First-principles data

out-diffusion of boron at the stepped (321) surface of molybdenum, 1.8 B atoms/nm², from its most stable site 2.15 to 4.3 Å deep to that up to 2.15 Å deep / rev-vdW-DF2 (remark: not checked against measurements) / overall classical barrier height (ZPE excluded) 1.25 eV / zero-point vibrational energy (ZPVE) correction to the barrier height -0.04 eV / ν_0(300 °C) 9e+12 s⁻¹
acetone adsorbed on amorphous SiO2 with 4.1 Si-CH3 per nm², coverage 0.69 per nm², intact / rev-vdW-DF2//r2SCAN+rVV10 (remark: not checked against measurements; one small patch, and a learned potential made the glass; at best metastable, as a reacted form is lower in r2SCAN+rVV10) / adsorption energy (negative if bound) -0.47 eV
bare C54-TiSi2(001), Mo(CO)6 adsorbed, 1.57 nm² cell / r2SCAN+rVV10 (remark: includes a rearrangement of the surface; the adsorbed molecule has a nearly broken bond; the slab has a lower form) / minimum O(molecule)–Ti(surface) distance 1.89 Å / minimum C(molecule)–Si(surface) distance 1.89 Å / minimum C(molecule)–Ti(surface) distance 2.15 Å / maximum adsorption-induced C–O bond stretching in the molecule 22 % / net charge of the adsorbed molecule by Bader charge analysis -4.26 e
hexagonal silicon carbide (SiC) [#186], scandium occupying the silicon site at a fault with the (4,1) stacking sequence on the (0001) plane, 4H polytype, Zhdanov numbers counted towards the Si face, charge -1 / HSE06 on r2SCAN geometries (VASP) (remark: not checked against measurements; uncertain by about 0.005 eV from the potential step across the fault) / energy change on moving the guest from a bulk cubic site on its lower-energy side of the polar fault to the site nearest the fault plane (negative if bound) 0.213 eV / energy change on moving the guest from a bulk cubic site on its lower-energy side of the polar fault to the lowest-energy site near the fault (negative if bound) 0.091 eV
pristine NiAl(110), surface Al atom (bonded to 6 Ni and 4 Al, and to B of the adsorbate; 0.1 Å above the adsorbate-free surface's top heavy atom) beside intact adsorbed BH3, coverage 1.08 per nm² / RPBE ΔSCF on r2SCAN+rVV10 geometries (remark: its lab check passed, but had no case like this; its calibration, in a metal, may not carry over) / Al 2p3/2 XPS peak position on a Fermi-referenced binding-energy scale calibrated with one measured line 72.67 eV
monoclinic IGZO (InGaZnO4) [#10], Pt_Ga center, with its cations ordered, net spin 1 μB at charge 0 and 0 μB at charge -1 / HISS (remark: such values missed their lab check) / energy released on relaxing charge state 0 from the equilibrium geometry of charge state -1 to its own 1.36 eV / electron–phonon coupling strength (Huang–Rhys factor) in charge state 0, from the geometry of charge state -1 37 / effective harmonic phonon energy of the q = 0 potential energy curve in the 0/-1 configuration coordinate diagram 34 meV / energy released on relaxing charge state -1 from the equilibrium geometry of charge state 0 to its own 1.32 eV / electron–phonon coupling strength (Huang–Rhys factor) in charge state -1, from the geometry of charge state 0 49 / effective harmonic phonon energy of the q = -1 potential energy curve in the 0/-1 configuration coordinate diagram 23 meV
BH2N(C(CH3)(NCH(CH3)2))(CH(CH3)2)* → iPr-amd* + BH2* on Cu(111), iPr-amd: N,N'-diisopropylacetamidinate / rev-vdW-DF2 / B-N bond length in the transition state (breaking bond) 2.58 Å / magnitude of the imaginary vibrational wavenumber at the saddle point, slab kept rigid 89 cm^-1 / net charge on the adsorbate at the saddle point (Bader partitioning) -0.56 e / ZPE difference between transition state and initial state -0.10 eV
the reaction SiH3OC(CF3)(CHC(CF3)(O))* → SiH2OC(CF3)(CHC(CF3)(O))* + H* on Ir(111) / harmonic transition-state theory on r2SCAN+rVV10//rev-vdW-DF2 (remark: the same calculation in rev-vdW-DF2 missed its lab check on barriers; a pose with a barely broken bond is lower; the path may rise further; it probably has a faster way to split; only an estimate, as no saddle converged) / log10 of the reverse rate constant in s⁻¹ at 300 °C, per site at unit coverages -19.7
amorphous Al2O3 with 7.2 OH/nm², bis(ethylbenzene)molybdenum adsorbed on a full inhibitor layer of (dimethylamino)trimethylsilane (bound by SiMe3(NMe2) + H* → SiC3H9* + C2H7N; 2.7 per nm²), 1.11 nm² cell / transition-state theory on rev-vdW-DF2//r2SCAN+rVV10 (remark: not checked against measurements; crowded by its periodic images; one patch of a glass that a learned potential made; the slab has a lower form; with estimated vibrations) / Arrhenius desorption activation energy of the intact molecule at 250 °C 0.65 eV / decadic logarithm of the molecular desorption rate constant in s⁻¹ at 150 °C 10.7 / decadic logarithm of the molecular desorption rate constant in s⁻¹ at 250 °C 12.2
the gas-phase reaction SiF4 + NH3 → SiF3(NH2) + HF / ωB97M-V//PBE0-D3(BJ) / reaction enthalpy at 298 K 63.4 kJ mol⁻¹ / reaction Gibbs free energy at 298 K and 1 bar 57 kJ mol⁻¹ / reaction Gibbs free energy at 500 K and 1 bar 52 kJ mol⁻¹ / reaction Gibbs free energy at 700 K and 1 bar 46 kJ mol⁻¹
gaseous Mg(thd)2⁻, doublet, anion of: bis(2,2,6,6-tetramethyl-3,5-heptanedionato)magnesium / ωB97X-D3(BJ) / zero-point vibrational energy (ZPVE) 15.362 eV
Mg-Ge co-doped wurtzite GaN with 25% Mg and 25% Ge on the cation sites, stress-free, one quasi-random Ga24Mg12Ge12N48 cell / r2SCAN+rVV10 / effective coordination of Ga atoms 3.9 / average bond length of Ga 1.944 Å / effective coordination of Mg atoms 3.9 / average bond length of Mg 2.043 Å / effective coordination of Ge atoms 3.8 / average bond length of Ge 1.870 Å
aqueous SiH2(SiH3)-H + OH⁻ reaction (Si-H cleavage, Si cluster model), 3 further explicit waters, etchant at 1 mol/L, associative path / DLPNO-CCSD(T)/CBS//B3LYP-D4 plus ωB97M-V/SMD solvation (remark: this method missed its lab check; in ωB97M-V/SMD it lies below a neighboring minimum, so is no barrier from that side) / Gibbs energy ΔG of transition state 3 (hydrogen transfer step) with respect to infinitely separated reactants at 25 °C 58.3 kJ mol⁻¹
diamond cubic Si [Fd-3m], S on Si's site next to S on Si's site, charge 0, atom: Si with 1 S at 2.30 Å and 3 Si at 2.33 to 2.35 Å, 2.3 Å from the defect / HSE06 ΔSCF on r2SCAN geometries (remark: such values missed their lab check; one k-point can split like atoms by about 0.3 eV; the frozen core may make Si's shifts 10 to 20% too large; less sure, as charge may have moved towards the hole) / Si 2p core-level shift relative to the perfect crystal 0.34 eV
isolated neutral Nb–Tl atom pair, lowest electronic state found, positive if the Tl end is positive / scalar-relativistic r2SCAN / dipole moment μ at an interatomic distance of 0.8 Å -5.63 D / dipole moment μ at an interatomic distance of 0.9 Å -5.85 D / dipole moment μ at an interatomic distance of 1 Å -4.77 D / dipole moment μ at an interatomic distance of 1.1 Å -5.17 D / dipole moment μ at an interatomic distance of 1.2 Å -5.27 D / dipole moment μ at an interatomic distance of 1.3 Å -2.23 D
isolated neutral Ru–Te atom pair, lowest electronic state found, the interaction energy over the bare nuclei's repulsion / scalar-relativistic r2SCAN (remark: not checked against measurements) / screening function of the repulsive pair potential at 0.8 Å 0.0155 / screening function of the repulsive pair potential at 0.9 Å 0.0110 / screening function of the repulsive pair potential at 1 Å 0.00790 / screening function of the repulsive pair potential at 1.1 Å 0.00568 / screening function of the repulsive pair potential at 1.2 Å 0.00403 / screening function of the repulsive pair potential at 1.3 Å 0.00283